Calculated properties

When an AlCuPt(11-20) slab (P-3m1, No. 164) (thickness t = 8.5 Å) is calculated with r2SCAN+SOC, the work function φ is 5.01 eV.
We ran HSE06 on a FeMnSc$_{2}$CGe$_{2}$(010) slab (Cm, No. 8) (thickness t = 7.3 Å) and found that its magnetization M is 0.74 μ_B/atom.
We ran r2SCAN+SOC on a zinc substitutional on tantalum in B1 TaC (1 of 27 replaced) and found that its density of states N(E) averaged over approximately E$_{F}$ ± 0.4 eV is 0.274 states/eV per atom.
We ran OFR2 on Ga$_{2}$NAs (Pmc2$_{1}$, No. 26) and found that its density of states N(E) averaged over approximately E$_{F}$ ± 0.4 eV is 0.047 states/eV per atom.
When Ni5B3 (Fmmm) is calculated with optB88-vdW, the density of states N(E) averaged over approximately E$_{F}$ ± 0.4 eV is 0.493 states/eV per atom.
When a sheet of SbSeCl (R-3m) (1 layer) is calculated with LDA (remark: doubtful), the CBM depth below vacuum is 5.59 eV.
We ran r²SCAN on a neutral silver monovacancy in AgAuCa$_{4}$N$_{2}$ (Pm, No. 6) (32-atom supercell) and found that its max. displacement of host atoms is 0.162 Å.
We ran HSE06 on Ir$_{3}$ZrY$_{2}$ (P6$_{3}$/mmc, No. 194) (remark: doubtful: it includes the strain energy of another functional's geometry) and found that its heat of formation is -0.99 eV/atom.